Compound	Symmetry	Functional	Unscreened plasma energy of the conduction electrons [eV]	Lowest of the three principal unscreened plasma energies [eV]	Lowest volume plasmon energy Ep [eV]	Solar-weighted absorptance of an optically thick sample [%]	Visible light transmission (VLT) through a 10 nm film [%]	Hyperbolic spectral bandwidth Δ(ħω) [eV]
YMg2Ge	P4/mmm	DFT (r2SCAN)	5.16	4.77	13.75	42	18	0.00